Computed values

crystal  symmetry  theory  remark  ΔE_f [eV atom⁻¹]
Cd2Hg2SeTe3  Cm  DFT (PBEsol)  doubtful: it includes the strain energy of another functional's geometry  -0.28